{"compound": "gaseous RhCp", "system": "name: (cyclopentadienyl)rhodium", "method": "ωB97M-V without VV10//ωB97X-D3(BJ)", "μ [D]": 1.66}
{"compound": "reaction of Sn(OH)3(OIn(OH)2(H2O)) with HF in water to yield In(OH)3(H2O) and SnF(OH)3", "system": "undissociated species, c = 1 mol/L, pure H2O as implicit solvent only", "method": "ωB97M-V/SMD//B3LYP-D4", "remark": "checked against only a few measurements; the continuum hydrates HF too weakly", "free energy of reaction ΔGr (T = 25 °C) [kJ/mol]": -26.0, "change in electronic energy on reaction [kJ/mol]": -1.2}